Calculated properties

| Formula | Space group | System | Functional | Remark | Total spin magnetic moment of the cell [μ_B] | Largest local spin magnetic moment μ_spin [μ_B] |
|---|---|---|---|---|---|---|
| In6NP4As | No. 156 | neutral P-site vacancy (site 1 of 4), cell size N_atoms = 36 | r²SCAN | doubtful | 0.125 | 0.017 |
| Cr2Si2O7 | No. 12 | neutral O-site vacancy (site 3 of 3), cell size N_atoms = 33 | PBEsol | not the ground state | 18 | 2.666 |
| Lu2ScAlO6 | C2/m | Zr substituting for Sc, 1 in 4 | r2SCAN+D3(BJ)-ATM | - | 1 | 0.305 |
| Nb2MnBa3O9 | No. 164 | neutral Nb-site vacancy, cell size N_atoms = 30 | r2SCAN+rVV10 | - | 5 | 2.576 |
| rutile SnO2 | No. 136 | Ru on the Sn site, 1 of 8 replaced | r²SCAN | - | 2 | 1.311 |
| Ca2NiWO6 | P21/c | Mn substituting for Ni, 1 in 4 | LDA | doubtful: the moment doesn't fit the electron count, so bands are partly filled on this k-mesh | 10.6 | 4.190 |
| Al2Ga4BP7 | No. 160 | Ge on the Al site (site 2 of 2), 1 of 6 replaced | r2SCAN+rVV10 | doubtful: the moment doesn't fit the electron count, so bands are partly filled on this k-mesh | 0.500 | 0.070 |
| ordered GaP0.6As0.4 | No. 44 | neutral Ga-site vacancy (next to 3 As and 1 P), cell size N_atoms = 50 | AK13 | doubtful: the moment doesn't fit the electron count, so bands are partly filled on this k-mesh | 1.499 | 0.313 |
| wurtzite CdTe | - | Zr on the Cd site, 1 of 18 replaced | r2SCAN+rVV10 | doubtful: the moment doesn't fit the electron count, so bands are partly filled on this k-mesh | 1.75 | 1.079 |
| thortveitite-type Sc2Ge2O7 | No. 12 | As on the Ge site, 1 of 8 replaced | r²SCAN | - | 1 | 0.209 |
| ordered SnSi1.5Ge1.5C | No. 5 | Fe on the Sn site, 1 of 6 replaced | r2SCAN+rVV10 | - | 2 | 2.459 |
| MgSeO4 | I-4 | Nb substituting for Se, 1 in 8 | TASK | - | 0.997 | 0.233 |